DFT results

PtCu in Pmc2₁, orthorhombic, (110) face, d_slab = 7.9 Å
functional: r²SCAN
density of states within about 0.2 eV of the Fermi energy: 0.787 states/eV per atom

Sc₆O₅ in C2/m, monoclinic, (010) face, d_slab = 9.4 Å
functional: mTASK
density of states within about 0.2 eV of the Fermi energy: 0.513 states/eV per atom

VTi₃C₃N in R3m, rhombohedral
functional: vdW-DF-cx
density of states within about 0.2 eV of the Fermi energy: 0.343 states/eV per atom

Ru₂CoNiAl₄ in I4/mmm, tetragonal, (100) face, d_slab = 8.3 Å
functional: r²SCAN
density of states within about 0.2 eV of the Fermi energy: 0.651 states/eV per atom

InGeTe₃ in P2₁/m, monoclinic, (010) face, d_slab = 8.5 Å
functional: HSE
density of states within about 0.2 eV of the Fermi energy: 0.209 states/eV per atom

Sc₅Co₂ in C2/c, monoclinic, (001) face, d_slab = 15.8 Å
functional: r²SCAN
density of states within about 0.2 eV of the Fermi energy: 1.026 states/eV per atom

CaNbRh₂ in P4/mmm, tetragonal, (110) face, d_slab = 8.9 Å
functional: r²SCAN+D3(BJ)
density of states within about 0.2 eV of the Fermi energy: 0.729 states/eV per atom

Pt₃AgGa₂ in P4/mmm, tetragonal, (110) face, d_slab = 8.1 Å
functional: r²SCAN
density of states within about 0.2 eV of the Fermi energy: 0.353 states/eV per atom